DFT results

According to RPBE, Ag8LiNaCl10 (P-1) (remark: doubtful) has a reciprocal of the direction-averaged inverse hole effective mass of 1.387 m_e. At the GGA-PBE level, W2MoS6 (Cm) shows a reciprocal of the direction-averaged inverse hole effective mass of 0.813 m_e. According to GGA-PBE, AlSc2N3 (Cmc2_1) has a reciprocal of the direction-averaged inverse hole effective mass of 0.423 m_e. According to r²SCAN+D3(BJ), an ultrathin sheet of ZrSSe (P3m1) (1 monolayer) has a reciprocal of the direction-averaged inverse hole effective mass of 0.232 m_e. According to r²SCAN+rVV10, an ultrathin sheet of ZrHfS4 (P2_1/m) (number of layers: 2) has a reciprocal of the direction-averaged inverse hole effective mass of 0.277 m_e. At the GGA-PBEsol level, SnGeTi2O8 (Pmmm) shows a reciprocal of the direction-averaged inverse hole effective mass of 1.615 m_e, a Hill-averaged shear modulus GH of 107.3 GPa, a VRH-averaged elastic modulus E of 276.3 GPa and a maximum phonon frequency at Γ (simulation cell) of 812.6 cm-1. According to RPBE+D3, Bi4S3Te3 (Cm) has a reciprocal of the direction-averaged inverse hole effective mass of 0.299 m_e. At the r²SCAN level, Zn3HgTeSe3 (Cm) shows a reciprocal of the direction-averaged inverse hole effective mass of 0.247 m_e and an energy of mixing ΔE_mix (reference states: HgZn3Se4 and HgZn3Te4, both in space group Cm) of 16.42 meV/atom. According to GGA-PBE, AlGaYN3 (Cm) has a reciprocal of the direction-averaged inverse hole effective mass of 1.252 m_e, a Hill-averaged shear modulus GH of 66.50 GPa, a VRH-averaged elastic modulus E of 174.5 GPa, a Hill-averaged Poisson ratio of 0.312, a longitudinal wave velocity of the polycrystalline aggregate of 7.116 km s⁻¹ and a transverse wave speed cT in a polycrystalline solid of 3.717 km s⁻¹. According to vdW-DF-cx, MgCdGe2P4 (I-4) has a reciprocal of the direction-averaged inverse hole effective mass of 0.225 m_e, a Hill-averaged shear modulus GH of 30.91 GPa, a VRH-averaged elastic modulus E of 79.82 GPa, a maximum phonon frequency at Γ (simulation cell) of 378.4 cm-1, an energy of mixing ΔE_mix (reference states: MgGeP2 and CdGeP2, both in space group I-42d) of -1.388 meV/atom and a Hill-averaged Poisson ratio of 0.291. At the GGA-PBE level, SnGeSTe (Cm) shows a reciprocal of the direction-averaged inverse hole effective mass of 0.161 m_e, a Hill-averaged shear modulus GH of 19.62 GPa, a VRH-averaged elastic modulus E of 47.83 GPa, a Hill-averaged Poisson ratio of 0.219 and a longitudinal wave velocity of the polycrystalline aggregate of 3.179 km s⁻¹. At the RPBE level, ZnMgSe2 (R3m) shows a reciprocal of the direction-averaged inverse hole effective mass of 0.340 m_e. According to WC, InSc5N6 (C2/m) has a reciprocal of the direction-averaged inverse hole effective mass of 0.396 m_e. According to GGA-PBE, SnRb2Br3Cl3 (Fmm2) (remark: doubtful) has a reciprocal of the direction-averaged inverse hole effective mass of 1.258 m_e. According to DFT-LDA, Ta2LiNaO6 (R3) (remark: doubtful) has a reciprocal of the direction-averaged inverse hole effective mass of 2.078 m_e. At the PW91 level, Ca4SbAsSe (P3m1) (remark: doubtful) shows a reciprocal of the direction-averaged inverse hole effective mass of 4.386 m_e. According to GGA-PBE, ScGa2As3 (Cm) has a reciprocal of the direction-averaged inverse hole effective mass of 0.177 m_e. At the GGA-PBEsol level, MgGeO3 (C2/m) shows a reciprocal of the direction-averaged inverse hole effective mass of 2.929 m_e. According to AM05, AgCu2TeS3Cl (Cm) has a reciprocal of the direction-averaged inverse hole effective mass of 0.908 m_e and an energy of mixing ΔE_mix (reference states: Cu3TeS3Cl and Ag3TeS3Cl, both in space group R3m) of -2.384 meV/atom. According to revPBE+D3(BJ), ZnCdSe2 (P3m1) has a reciprocal of the direction-averaged inverse hole effective mass of 0.219 m_e. According to r²SCAN, Zn2Cd2SiGeS8 (C2/m) has a reciprocal of the direction-averaged inverse hole effective mass of 1.071 m_e and an energy of mixing ΔE_mix (reference states: CdZnGeS4 and CdZnSiS4, both in space group Imma) of 0.360 meV/atom. According to PBE+D3, ZnMg4CdO6 (P1) has a reciprocal of the direction-averaged inverse hole effective mass of 1.153 m_e. According to SCAN, SnPt2S3Se3 (Cm) has a reciprocal of the direction-averaged inverse hole effective mass of 0.436 m_e. At the GGA-PBEsol level, Sn2SiGe3N8 (Pm) (remark: doubtful) shows a reciprocal of the direction-averaged inverse hole effective mass of 2.479 m_e.